First-principles data

With ωB97X-D3(BJ), we obtain for the gas-phase protolysis Nb(CH3O)5 + HI → Nb(CH3O)4I + CH3OH a Nb-O distance (reacting bond in the first reactant) of 1.90 Å, a Nb-O Mayer bond order (reacting bond in the first reactant) of 0.96, a Hirshfeld charge on the Nb in the first reactant of 1.00 e, a H-I distance (reacting bond in the second reactant) of 1.61 Å and a H-I Mayer bond order (reacting bond in the second reactant) of 0.99.